DFT results

Within DFT (r2SCAN), InMgBa2 (space group Fm-3m, cubic) is found to have an average Bader volume per Ba atom of 33.5 Å³, an average Bader volume per Mg atom of 39.1 Å³ and an average Bader volume per In atom of 52.7 Å³.

Al4Pd3Ru (space group P4/mmm, tetragonal) was studied in DFT (r2SCAN), where its average Bader volume per Ru atom equals 22.9 Å³, its average Bader volume per Pd atom equals 21.4 Å³ and its average Bader volume per Al atom equals 6.1 Å³.

Within r2SCAN+U, Np3RhK2O12 (space group P1, triclinic) is found to have an average Bader volume per K atom of 22.2 Å³, an average Bader volume per Rh atom of 10.8 Å³, an average Bader volume per Np atom of 14.4 Å³ and an average Bader volume per O atom of 15.9 Å³.

C12H14N4O2 (space group P21/c, monoclinic) was studied in r2SCAN+rVV10, where its average Bader volume per C atom equals 8.7 Å³, its average Bader volume per H atom equals 5.9 Å³, its average Bader volume per O atom equals 17.1 Å³ and its average Bader volume per N atom equals 12.9 Å³.